{"compound": "Al4Ca", "space_group": "#139", "method": "r2SCAN", "plasma energy in r2SCAN [eV]": 4.66, "resistivity at 300 K of a square wire 8 nm wide in r2SCAN [μΩ cm]": 35.2, "phonon-limited resistivity at 77 K by Ziman's formula in r2SCAN [μΩ cm]": 3.89, "rise of the phonon-limited resistivity with temperature at 300 K in r2SCAN [% per K]": 0.365, "Drude lifetime of the electrons at 300 K in r2SCAN [fs]": 9.7, "ratio of the highest to the lowest resistivity by direction in r2SCAN": 2.6}
{"compound": "NiSi2P3", "space_group": "#44", "method": "r2SCAN", "plasma energy in r2SCAN [eV]": 2.63, "resistivity at 300 K of a square wire 8 nm wide in r2SCAN [μΩ cm]": 33.3, "phonon-limited resistivity at 77 K by Ziman's formula in r2SCAN [μΩ cm]": 5.07, "rise of the phonon-limited resistivity with temperature at 300 K [% per K]": 0.39, "Drude lifetime of the electrons at 300 K in r2SCAN [fs]": 20.6, "ratio of the highest to the lowest resistivity by direction in r2SCAN": 2.38}
{"compound": "Ga2La2Br", "space_group": "#194", "method": "r2SCAN", "plasma energy in r2SCAN [eV]": 2.97, "resistivity at 300 K of a square wire 8 nm wide in r2SCAN [μΩ cm]": 59.7, "phonon-limited resistivity at 77 K by Ziman's formula in r2SCAN [μΩ cm]": 10.03, "rise of the phonon-limited resistivity with temperature at 300 K in r2SCAN [% per K]": 0.34, "Drude lifetime of the electrons at 300 K in r2SCAN [fs]": 11.4, "ratio of the highest to the lowest resistivity by direction in r2SCAN": 3.16}
{"compound": "ThAs", "space_group": "#225", "method": "r2SCAN", "plasma energy in r2SCAN [eV]": 5.37, "resistivity at 300 K of a square wire 8 nm wide in r2SCAN [μΩ cm]": 27.2, "phonon-limited resistivity at 77 K by Ziman's formula in r2SCAN [μΩ cm]": 3.33, "rise of the phonon-limited resistivity with temperature at 300 K in r2SCAN [% per K]": 0.35, "Drude lifetime of the electrons at 300 K [fs]": 9.7, "ratio of the highest to the lowest resistivity by direction in r2SCAN": 1}
{"compound": "NbScB4", "space_group": "#191", "method": "r2SCAN", "plasma energy in r2SCAN [eV]": 3.79, "resistivity at 300 K of a square wire 8 nm wide in r2SCAN [μΩ cm]": 31.1, "phonon-limited resistivity at 77 K by Ziman's formula in r2SCAN [μΩ cm]": 0.44, "rise of the phonon-limited resistivity with temperature at 300 K [% per K]": 0.514, "Drude lifetime of the electrons at 300 K in r2SCAN [fs]": 36.4, "ratio of the highest to the lowest resistivity by direction in r2SCAN": 1.5}
{"compound": "BiSnZn2Ba", "space_group": "#129", "method": "r2SCAN", "plasma energy in r2SCAN [eV]": 4.51, "resistivity at 300 K of a square wire 8 nm wide in r2SCAN [μΩ cm]": 46.9, "phonon-limited resistivity at 77 K by Ziman's formula in r2SCAN [μΩ cm]": 7.09, "rise of the phonon-limited resistivity with temperature at 300 K in r2SCAN [% per K]": 0.34, "Drude lifetime of the electrons at 300 K in r2SCAN [fs]": 7.6, "ratio of the highest to the lowest resistivity by direction": 13.95}
{"compound": "Bi2ZnZr6", "space_group": "#189", "method": "r2SCAN", "plasma energy in r2SCAN [eV]": 2.56, "resistivity at 300 K of a square wire 8 nm wide in r2SCAN [μΩ cm]": 29.2, "phonon-limited resistivity at 77 K by Ziman's formula in r2SCAN [μΩ cm]": 7.33, "rise of the phonon-limited resistivity with temperature at 300 K in r2SCAN [% per K]": 0.36, "Drude lifetime of the electrons at 300 K in r2SCAN [fs]": 17.0, "ratio of the highest to the lowest resistivity by direction in r2SCAN": 4.29}
{"compound": "PdZr2Sb3", "space_group": "#115", "method": "r2SCAN", "plasma energy in r2SCAN [eV]": 3.82, "resistivity at 300 K of a square wire 8 nm wide in r2SCAN [μΩ cm]": 48.7, "phonon-limited resistivity at 77 K by Ziman's formula in r2SCAN [μΩ cm]": 7.62, "rise of the phonon-limited resistivity with temperature at 300 K in r2SCAN [% per K]": 0.35, "Drude lifetime of the electrons at 300 K in r2SCAN [fs]": 8.3, "ratio of the highest to the lowest resistivity by direction in r2SCAN": 7.86}